At the PET-OMat-S (machine-learned potential) level, V₂TaNb₂C₅ [C2/m] (remark: without LO-TO splitting) shows a highest optical phonon frequency at Γ of 743 cm-1.

According to PBEsol, MoBiF₆ [R-3] (remark: without LO-TO splitting) has a highest optical phonon frequency at Γ of 547 cm-1.

At the PBEsol level, CaCuPtGe₂ [I-4m2] (remark: without LO-TO splitting) shows a highest optical phonon frequency at Γ of 243 cm-1.

At the PBEsol level, Zn₂InSb₂ [P-3m1] (remark: without LO-TO splitting) shows a highest optical phonon frequency at Γ of 152 cm-1.

According to MACE-MPA-0 (machine-learned potential), FeCoNi [P4/mmm] (remark: without LO-TO splitting) has a highest optical phonon frequency at Γ of 242 cm-1.

At the PBEsol level, NaHgPS₄ [I-4] (remark: without LO-TO splitting) shows a highest optical phonon frequency at Γ of 535 cm-1.

According to PET-OMat-S (machine-learned potential), In₂Ga₃As₃Sb₂ [Cm] (remark: without LO-TO splitting) has a highest optical phonon frequency at Γ of 233 cm-1.

At the PET-MAD-S 1.6 (machine-learned potential) level, Ra2AsI [R-3m] (remark: without LO-TO splitting) shows a highest optical phonon frequency at Γ of 133 cm-1.

According to PBEsol, BaO₄ [C2/c] (remark: without LO-TO splitting) has a highest optical phonon frequency at Γ of 1214 cm-1.

According to MACE-MPA-0 (machine-learned potential), La3MnGa3Ge2 [P-62m] (remark: not the ground state; without LO-TO splitting) has a highest optical phonon frequency at Γ of 170 cm-1.

According to PBEsol, Ag₄SnSe₅ [I4/m] (remark: without LO-TO splitting) has a highest optical phonon frequency at Γ of 169 cm-1.

At the PBEsol level, Bi3SbTe6 [P21/m] (remark: without LO-TO splitting) shows a highest optical phonon frequency at Γ of 155 cm-1.

According to PBEsol, TaNbNi [Fddd] (remark: without LO-TO splitting) has a highest optical phonon frequency at Γ of 322 cm-1.

According to PET-MAD-S 1.6 (machine-learned potential), Pd2Bi [P-62m] (remark: without LO-TO splitting) has a highest optical phonon frequency at Γ of 155 cm-1.

According to PBEsol, AgIn₁₂Bi₆ [R-3] (remark: without LO-TO splitting) has a highest optical phonon frequency at Γ of 111 cm-1.

According to PBEsol, PdTl₂Cl₆ [Fm-3m] (remark: without LO-TO splitting) has a highest optical phonon frequency at Γ of 345 cm-1.

According to PBEsol, Ag₃CuAl₂ [P4mm] (remark: without LO-TO splitting) has a highest optical phonon frequency at Γ of 264 cm-1.

At the MACE-MPA-0 (machine-learned potential) level, Ba3Pd3Cu [C2/m] (remark: without LO-TO splitting) shows a highest optical phonon frequency at Γ of 172 cm-1.

At the PET-OMat-S (machine-learned potential) level, ordered K₀.₂Na₀.₈I [Immm] (remark: without LO-TO splitting) shows a highest optical phonon frequency at Γ of 145 cm-1.

At the PET-OMat-S (machine-learned potential) level, Hf4ZnGa [P4/mcc] (remark: without LO-TO splitting) shows a highest optical phonon frequency at Γ of 274 cm-1.

According to SevenNet-l3i5+D3(BJ) (machine-learned potential), PdAg₂F₅ [C2/c] (remark: without LO-TO splitting) has a highest optical phonon frequency at Γ of 443 cm-1.

At the PET-OMat-S (machine-learned potential) level, Ga₆PAs₅ [C2] (remark: without LO-TO splitting) shows a highest optical phonon frequency at Γ of 329 cm-1.

At the PBEsol level, Hf2CoNi6 [C2/m] (remark: without LO-TO splitting) shows a highest optical phonon frequency at Γ of 399 cm-1.

According to PBEsol, CaIr4Si2 [P42/mnm] (remark: without LO-TO splitting) has a highest optical phonon frequency at Γ of 398 cm-1.